Simulation summary

Compound  Symmetry  Case  Functional  Remark  Result  observed
Ba₃Ti₂S₇  I4/mmm  under 1 GPa  DFT (r2SCAN)  -  lowest optical phonon frequency at Γ (imaginary shown as negative) -98.46 cm^-1  -
SrMgAgSi2  I-4m2  -  DFT-PBEsol  -  lowest optical phonon frequency at Γ (imaginary shown as negative) 102.8 cm^-1; basal-plane resistivity due to electron-phonon scattering at room temperature 9.845 μΩ·cm; c-axis resistivity due to electron-phonon scattering at room temperature 11.55 μΩ·cm; electron-phonon coupling parameter 0.169; electronic mean free path ℓ at room temperature 22.01 nm  -
Sc₂RuCo  P4/mmm  -  hybrid DFT (HSE06)  -  lowest optical phonon frequency at Γ (imaginary shown as negative) 159.6 cm^-1  -
ordered Y₃MgAl₀.₅In₁.₅  I4mm  lattice parameters set to Y₆Zn₂AlIn₃ values  DFT-PBEsol  -  lowest optical phonon frequency at Γ (imaginary shown as negative) 70.89 cm^-1  -
ZnCd₂Se₃  P3m1  -  DFT (r2SCAN)  -  lowest optical phonon frequency at Γ (imaginary shown as negative) 22.91 cm^-1  -
RuPt  P4/mmm  -  DFT (LDA)  -  lowest optical phonon frequency at Γ (imaginary shown as negative) 165.7 cm^-1  -
zirconium dioxide  P4₂/nmc  -  DFT (r2SCAN)  -  lowest optical phonon frequency at Γ (imaginary shown as negative) 102.1 cm^-1; ε_∞ (isotropic average) 5.074; n_∞ (orientational average) 2.253; optical anisotropy Δn (n_e − n_o) -0.132  electronic permittivity = 4.9 (tetragonal, orientation average); ZrO2 (phase not stated): size of the birefringence = 0.07; ZrO2 (tetragonal, P42/nmc): refractive index = 2.05 (film, visible region, approximate)
Ti2SSeTe2  P3m1  -  rVV10  -  lowest optical phonon frequency at Γ (imaginary shown as negative) 22.30 cm^-1  -
ordered Ga₀.₆₂₅Al₀.₃₇₅Sb₀.₅As₀.₅  Amm2  +3% uniaxial deformation along [100], cell otherwise fixed  DFT (r2SCAN)  -  lowest optical phonon frequency at Γ (imaginary shown as negative) 53.85 cm^-1  -
Li₆YLuAs₄  C2/m  -  DFT-PBEsol  -  lowest optical phonon frequency at Γ (imaginary shown as negative) 85.72 cm^-1  -
RbAu3Te2  P-3m1  -  WC  doubtful: it relaxed to a cell whose proportions differ from the given one's by over 8%  lowest optical phonon frequency at Γ (imaginary shown as negative) 36.00 cm^-1  -
ordered Mg₀.₂₅Zn₀.₇₅S₀.₅Se₀.₅  R3m  -  DFT-PBEsol  -  lowest optical phonon frequency at Γ (imaginary shown as negative) 43.45 cm^-1; ε_∞ (isotropic average) 6.103; n_∞ (orientational average) 2.470; optical anisotropy Δn (n_e − n_o) -0.019  -
AuAsTe  Cm  -  optB88-vdW  -  lowest optical phonon frequency at Γ (imaginary shown as negative) 50.31 cm^-1  -
MgCd₂S₂Te  P3m1  under 3 GPa  PET-OMAD-S (machine-learned potential)  -  lowest optical phonon frequency at Γ (imaginary shown as negative) 29.53 cm^-1  -
ZrAgGa₂  P4/mmm  -  DFT-PBEsol  -  lowest optical phonon frequency at Γ (imaginary shown as negative) 95.21 cm^-1; basal-plane resistivity due to electron-phonon scattering at room temperature 18.92 μΩ·cm; c-axis resistivity due to electron-phonon scattering at room temperature 11.65 μΩ·cm; electron-phonon coupling parameter 0.300; electronic mean free path ℓ at room temperature 10.25 nm  -
YInAl₂N₄  I-4  (001) in-plane biaxial strain of +4.5%, no out-of-plane cell relaxation  DFT (r2SCAN)  -  lowest optical phonon frequency at Γ (imaginary shown as negative) 165.5 cm^-1  -
ZnGa₂SiN₄  Pmm2  -  DFT (r2SCAN)  -  lowest optical phonon frequency at Γ (imaginary shown as negative) 140.3 cm^-1; lattice thermal conductivity (κ_xx + κ_yy + κ_zz)/3 at room temperature 53.13 W m-1 K-1; orientation-averaged phonon thermal conductivity at room temperature for isotopically pure material 56.94 W m-1 K-1  -
SrScZn₂Ga₂  P-3m1  -  DFT-PBEsol  -  lowest optical phonon frequency at Γ (imaginary shown as negative) 89.51 cm^-1  -
TaSnSSe₃  P3m1  -  r²SCAN+D3(BJ)  -  lowest optical phonon frequency at Γ (imaginary shown as negative) -35.43 cm^-1  -
InAl₄NAs₄  Imm2  -  hybrid DFT (HSE06)  -  lowest optical phonon frequency at Γ (imaginary shown as negative) 51.26 cm^-1  -
Sc2B2AlN5  R3m  -  DFT-PBEsol  -  lowest optical phonon frequency at Γ (imaginary shown as negative) -530.9 cm^-1  -
TaWO4  P-421m  -  DFT-PBEsol  -  lowest optical phonon frequency at Γ (imaginary shown as negative) 108.9 cm^-1; basal-plane resistivity due to electron-phonon scattering at room temperature 64.90 μΩ·cm; c-axis resistivity due to electron-phonon scattering at room temperature 155.1 μΩ·cm; electron-phonon coupling parameter 0.946; electronic mean free path ℓ at room temperature 3.092 nm  -
WFeCoSi  F-43m  on the lattice of NbFeCoSi  BEEF-vdW  -  lowest optical phonon frequency at Γ (imaginary shown as negative) 181.4 cm^-1  -
LaAlF6  R-3  -  DFT (r2SCAN)  doubtful: the cell's symmetry or starting geometry may have kept it from a lower structure  lowest optical phonon frequency at Γ (imaginary shown as negative) -25.81 cm^-1  -